First-principles data

When the reaction CH3C(CH2)CC(CH2)CH3* → CH3C(CH)CC(CH2)CH3* + H* on Ru(10-11) is calculated with rev-vdW-DF2 (remark: this method missed its lab check), the activation barrier from the adsorbed reactant is 0.24 eV.